Calculated properties

IrCo11 in P-6m2
functional: PBEsol
density of states within about 0.4 eV of the Fermi level: 1.040 states/eV per atom
spin polarisation near the Fermi level: -35.75 %
shear modulus (Hill average): 124.2 GPa
Young's modulus (Hill average): 319.1 GPa
elastic constant C11: 436.6 GPa
elastic constant C12: 195.7 GPa